DFT results

| formula | space group | case | method | volume of the crystal at 1000 K, by ab initio dynamics [Å³ per atom] |
|---|---|---|---|---|
| strontium metasilicate (SrSiO3) | No. 63 | temperature: 1000, phases: crystal | r2SCAN+rVV10 | 15.25 |